Simulation summary

Formula & Space group & Case & Theory & Remark & VBM depth below vacuum [eV] & observed \\
\hline
orthorhombic GaAl$_{2}$AsSb$_{2}$(100) surface & Imm2 & 6.4 Å thick film & HSE03 & - & 5.29 & - \\
rhombohedral ordered Mg$_{0.75}$Zn$_{0.25}$O(11$\bar{2}$0) surface & R$\bar{3}$m & 7.5 Å thick film & r2SCAN meta-GGA & - & 4.76 & - \\
C & Fd-3m & (111) surface, 4.1 Å film, hydrogen-capped & r2SCAN meta-GGA & - & 4.14 & - \\
polar orthorhombic zirconia(100) surface & - & 7.9 Å thick film & GGA-PBE & doubtful: the cells may differ in a second way, such as a distortion that only some of them made, so their differences needn't come from the stated change & 7.29 & - \\
monoclinic ordered WS$_{1.5}$Se$_{0.5}$ & Cm & freestanding sheet, 2-layer slab & GGA-PBE & doubtful & 5.07 & - \\
silica & - & slab cut parallel to the (100) plane, ~13 Å thick & GGA-PBE & - & 8.56 & - \\
chalcopyrite silver aluminum selenide(110) surface & - & 10.7 Å thick film & r2SCAN meta-GGA & - & 6.04 & - \\
cotunnite (lead chloride) & Pnma & (010)-oriented surface, 4.5 Å thick film & r2SCAN meta-GGA & - & 7.51 & - \\
InGaSSe & - & neutral missing selenium atom in a sheet, supercell of 36 atoms & r2SCAN meta-GGA & doubtful & 5.66 & - \\
BaSrHf2O6 (100) & I-42m & 8.8 Å thin film & vdW-DF-C09 & - & 5.61 & - \\
tetragonal lead fluoride(001) surface & P4$_{1}$2$_{1}$2 & 8.0 Å thick film & GGA-PBEsol & - & 6.48 & - \\
monoclinic SnPtS$_{4}$ & P2/m & freestanding sheet, 2-layer slab & HSE06@PBE & - & 6.67 & - \\
orthorhombic In$_{2}$AlAs$_{2}$Sb(010) surface & Imm2 & 8.6 Å thick film & HSE06 hybrid DFT & - & 5.07 & - \\
trigonal WSSe & P3m1 & freestanding sheet, 3-layer slab & HSE06@PBE & doubtful & 5.87 & - \\
Cs2PtC2 & P-3m1 & (11-20) surface, 8.6 Å film & r2SCAN meta-GGA & - & 2.06 & - \\
Sn$_{2}$GeS$_{2}$Se$_{4}$ & - & freestanding sheet & DFT-LDA & doubtful & 5.92 & - \\
boron phosphide & - & freestanding sheet & PBE+D4 & - & 5.31 & - \\
trigonal Al$_{6}$As$_{5}$P(10$\bar{1}$0) surface & P31m & 12.1 Å thick film & GGA-PBE & - & 5.44 & - \\
tetragonal Sr$_{4}$As$_{2}$O(100) surface & I4/mmm & 9.7 Å thick film & r2SCAN meta-GGA & - & 2.64 & - \\
α-tin monosulfide(010) surface & - & 8.0 Å thick film & optB88-vdW & - & 5.05 & SnS (Pnma): ionisation energy 4.71 eV (single crystal, 300 K, XPS) \\
rhombohedral chromium(III) fluoride(10$\bar{1}$0) surface & R$\bar{3}$c & 4.3 Å thick film & GGA-PBEsol & - & 7.04 & - \\
wurtzite-derived magnesium germanium nitride(100) surface & - & 11.1 Å thick film & GGA-PBE & - & 4.83 & - \\
PtS2 & P-3m1 & sheet, 1 layer & DFT-LDA & - & 6.53 & - \\
trigonal ordered Mg$_{0.25}$Zn$_{0.75}$O(11$\bar{2}$0) surface & P3m1 & 4.9 Å thick film & GGA-PBEsol & - & 5.85 & - \\
4H-silicon carbide(10$\bar{1}$0) surface & P6$_{3}$mc & slab thickness 8.0 Å, H-passivated & PBE0@PBE & - & 5.99 & - \\
AlBN$_{2}$ & - & freestanding sheet & optB88-vdW & - & 5.77 & - \\
cubic NaLiSe(110) surface & F$\bar{4}$3m & 18.4 Å thick film & GGA-PBE & doubtful: the cells may differ in a second way, such as a distortion that only some of them made, so their differences needn't come from the stated change & 4.45 & - \\
beta-mercury sulfide(110) surface & F$\bar{4}$3m & 18.7 Å thick film & GGA-PBE & - & 5.59 & HgS (phase not stated): ionisation energy 5.9 eV (photoelectric threshold) \\
corundum-type rhodium(III) oxide(0001) surface & - & 7.0 Å thick film & r2SCAN meta-GGA & - & 5.06 & - \\
CuPt-ordered Al$_{0.5}$Ga$_{0.5}$As(11$\bar{2}$0) surface & - & 4.0 Å thick film & RPBE+D3 & - & 5.20 & - \\
rhombohedral In$_{2}$GaAl$_{2}$As$_{5}$(11$\bar{2}$0) surface & R3m & 6.2 Å thick film & GGA-PBEsol & - & 5.15 & - \\
monoclinic Hf$_{2}$S$_{3}$O(001) surface & P2$_{1}$ & 6.6 Å thick film & GGA-PBE & - & 5.91 & - \\